DFT results

Task: estimate the r²SCAN result for orthorhombic Ti3BBi (Cmcm).
Answer: quadrupole coupling size (Bi) 247 MHz and highest NQR line (Bi) 38.4 MHz

Q: What does r²SCAN give for tetragonal Ba2MgAg7 (P-4m2)?
A: The permittivity at 633 nm (ε1) is -11 and the permittivity at 633 nm (ε2) is 11.

Task: estimate the r²SCAN result for cubic TiCu2Zn (F-43m).
Answer: absorption of a small sphere in water (400 to 700 nm) 16 μm²/μm³ and absorption of a small sphere in water (700 to 1350 nm) 6.0 μm²/μm³

Q: What does r²SCAN give for Sc2NbGa3 (Cmmm)?
A: The nearest neighbours (Nb–Ga) is 2.85 Å and the nearest neighbours (Sc–Ga) is 2.88 Å.

Task: estimate the r²SCAN result for tetragonal V2NiIr9 (P4/mmm).
Answer: shear modulus 199 GPa, Young's modulus 499 GPa, Poisson ratio 0.25, density 19.1 g/cm³, hydrostatic bulk modulus 335 GPa and universal anisotropy index 0.37

Q: What does r²SCAN give for orthorhombic Zr3Zn (Pmma)?
A: The width of hyperbolic range is 0.00 eV and the mean interband ε2 from 800 to 2500 nm is 49.

Q: What does r²SCAN give for orthorhombic Fe5Pd (Cmmm)?
A: The permittivity at 633 nm (ε1) is -5.1 and the permittivity at 633 nm (ε2) is 16.

Task: estimate the r2SCAN+rVV10 result for C30H24Cl6N4O8Zn2 (P-1).
Answer: formation energy -0.3 eV/atom

Q: What does r²SCAN give for tetragonal La2Ni4Ge3P (P-4m2)?
A: The mean Bader charge (La) is 1.55 e, the mean Bader charge (Ni) is -0.32 e, the mean Bader charge (Ge) is -0.37 e and the mean Bader charge (P) is -0.70 e.

Task: estimate the r²SCAN result for Zr2CSb (P63/mmc).
Answer: colour CIELAB (L*) 76, colour CIELAB (a*) 5, colour CIELAB (b*) 5 and colour CIELAB (C*) 7

Q: What does r²SCAN give for monoclinic SiCCl3F3 (C2/m)?
A: The r2SCAN gap without the coupling is 6.80 eV.

Task: estimate the r²SCAN result for Ru2Rh (Cmcm).
Answer: mean Bader charge (Ru) 0.08 e and mean Bader charge (Rh) -0.16 e

Task: estimate the r²SCAN result for ThCr2Si2-type SrCo2P2 (I4/mmm).
Answer: unscreened plasma energy of free electrons 4.40 eV, least unscreened plasma energy over polarisations 2.90 eV, lowest plasmon 16.56 eV, sunlight absorbed by an opaque piece 49 %, daylight through a 10 nm film 40 % and width of hyperbolic range 0.00 eV

Task: estimate the r²SCAN result for Mg12Pd6Ga (R-3).
Answer: permittivity at 633 nm (ε1) -13 and permittivity at 633 nm (ε2) 12

Task: estimate the r²SCAN result for tetragonal VNiRh6 (I4/mmm).
Answer: absorption of a small sphere in water (400 to 700 nm) 6.3 μm²/μm³ and absorption of a small sphere in water (700 to 1350 nm) 1.7 μm²/μm³

Task: estimate the r²SCAN result for BaNiSn2Ge (I4mm).
Answer: absorption of a small sphere in water (400 to 700 nm) 15 μm²/μm³ and absorption of a small sphere in water (700 to 1350 nm) 5.1 μm²/μm³